First-principles data

1. 2H-aluminum nitride, lithium on the aluminum site (LiAl), charge -1, spin 1/2, about C3v symmetry, nucleus: N with 4 Al at 1.89 to 1.91 Å, 2.88 Å from the atom with the most spin, mean of 3 alike: r2SCAN on HSE06 geometries quadrupole coupling eQVzz/h of ¹⁴N 0.18 MHz, net spin on the atom (in its Voronoi cell) 0.044 electrons